Calculated properties

When Cd3ZnTe3S (Pmm2) is calculated with HSE06 hybrid DFT, the formation energy is -0.62 eV/atom.
When trigonal Ti6N (P-31m, No. 162) is calculated with r²SCAN+rVV10 (remark: doubtful: it includes the strain energy of another functional's geometry), the formation energy is -0.64 eV/atom.
As measured, ZnSiO3 (phase not stated) has a formation enthalpy of -2.6621 eV/atom (298 K). When ZnSiO3 (Ibam) is calculated with DFT (PBEsol), the formation energy is -2.28 eV/atom.
When orthorhombic Ti4N (Cmmm, No. 65) is calculated with TPSS, the formation energy is -0.78 eV/atom.